Simulation summary

NH2 adsorbed on Rh(111) precovered with 1.9 (EtCp) per nm², 1.57 nm² cell by rev-vdW-DF2 => adsorbate net charge from Bader charge analysis -0.27 e, adsorption-induced work function change -0.13 eV, highest harmonic vibrational frequency of the adsorbate 3431 cm^-1
Ta(NH)I2 adsorbed on N-terminated ε-TaN(10-11) by rev-vdW-DF2 => adsorbate net charge from Bader charge analysis -0.58 e, ΔΦ (after minus before adsorption) at one adsorbate per 1.12 nm² 0.00 eV, highest harmonic vibrational frequency of the adsorbate 3305 cm^-1
W(CO)6 on unpassivated TiN(100), associative (non-dissociative) adsorption at 0.86 nm⁻² by r2SCAN+rVV10 => Q_Bader(adsorbate), net -1.32 e, work function change upon adsorption 1.07 eV
TiCl4 adsorbed at the bare (001) face of monoclinic ZrO2, associative (non-dissociative) adsorption at 0.93 nm⁻² by r2SCAN+rVV10 (remark: the surface is metastable, as it has a lower form; at best metastable, as a reacted form is lower in r2SCAN+rVV10) => Q_Bader(adsorbate), net -0.35 e, vacuum-level change caused by the adsorbate 0.30 eV
Mo(C6H6) on Mo(111) by rev-vdW-DF2 => adsorbate net charge from Bader charge analysis -0.08 e, ΔΦ (after minus before adsorption) at one adsorbate per 1.2 nm² -0.54 eV, highest harmonic vibrational frequency of the adsorbate 3105 cm^-1
CCHCHCCC on Ru(10-11) by rev-vdW-DF2 => adsorbate net charge from Bader charge analysis -1.45 e, ΔΦ (after minus before adsorption) at one adsorbate per 0.93 nm² -0.50 eV, highest harmonic vibrational frequency of the adsorbate 3078 cm^-1
Ti(N(CH3)2)Cl2 adsorbed on Si-terminated C54-TiSi2(111) precovered with 17.6 Si per nm², 1.36 nm² of surface per periodic cell by rev-vdW-DF2 (remark: the surface itself rearranges; the layer rearranges into a lower form than its reference; the layer has a lower arrangement that the search missed; the search may have missed a lower arrangement of the layer) => adsorbate net charge from Bader charge analysis -0.26 e, adsorption-induced work function change 0.01 eV, highest harmonic vibrational frequency of the adsorbate 3051 cm^-1
HCOOH adsorbed on an α-cristobalite SiO2(101) slab carrying 4.9 F per nm², associative (non-dissociative) adsorption at 0.61 nm⁻² by r2SCAN+rVV10 => Q_Bader(adsorbate), net 0.01 e, vacuum-level change caused by the adsorbate -0.22 eV